First-principles data

Task: estimate the DFT (LDA) result for a neutral native Li interstitial in β-AlLi (32-atom cell).
Answer: density of states within about 0.4 eV of the Fermi level 0.220 states/eV per atom

Task: estimate the LDA (VWN) result for ordered Hf0.6Zr0.4N in No. 71.
Answer: density of states within about 0.4 eV of the Fermi level 0.302 states/eV per atom

Task: estimate the DFT (r2SCAN) result for a substitutional Zr impurity at the Ta site in TaAgS3 in No. 63 (1 in 6) (remark: doubtful).
Answer: density of states within about 0.4 eV of the Fermi level 0.139 states/eV per atom

Task: estimate the DFT (LDA) result for a neutral Sc-on-Co antisite defect (6-fold site) in Co7Sc4Ge6 in No. 229 (34-atom cell).
Answer: density of states within about 0.4 eV of the Fermi level 0.685 states/eV per atom

Task: estimate the DFT (PBEsol) result for a neutral Ru vacancy in RuCoSi2Sb2 in R3m (24-atom cell).
Answer: density of states within about 0.4 eV of the Fermi level 0.449 states/eV per atom

Q: What does DFT (LDA) give for the neutral B interstitial in VSe2 in No. 164 (under +1.5% of biaxial strain in the (0001) plane, 24-atom cell)?
A: The density of states within about 0.4 eV of the Fermi level is 0.650 states/eV per atom, the net spin moment of the cell is 0.000 μB and the largest spin moment on one atom is 0.000 μB.

Q: What does revPBE+D3(BJ) give for tetragonal SnO?
A: The density of states within about 0.4 eV of the Fermi level is 0.046 states/eV per atom.

Task: estimate the DFT (PBE) result for a substitutional Cr impurity at the Mo site (15-fold site) in Mn5Si3-type Mo5Si3 (1 in 20).
Answer: density of states within about 0.4 eV of the Fermi level 0.827 states/eV per atom, spin polarisation near the Fermi level 1.80 %, net spin moment of the cell 2.045 μB and largest spin moment on one atom 2.177 μB

Q: What does DFT (r2SCAN) give for AgTe2Se in No. 139 (remark: doubtful)?
A: The density of states within about 0.4 eV of the Fermi level is 0.458 states/eV per atom.

Q: What does DFT (PBEsol) give for a neutral S-on-Mo antisite defect in MoTaS4 in No. 187 (24-atom cell)?
A: The density of states within about 0.4 eV of the Fermi level is 0.455 states/eV per atom.

Q: What does DFT (PBE) give for a neutral Sn vacancy defect (site 2 of 3) in ordered Sn0.3125Ge0.6875 in No. 25 (32-atom cell)?
A: The density of states within about 0.4 eV of the Fermi level is 0.246 states/eV per atom.

Q: What does revTPSS give for a substitutional In impurity at the Al site (site 2 of 3) in Al5W in No. 182 (1 in 30)?
A: The density of states within about 0.4 eV of the Fermi level is 0.187 states/eV per atom.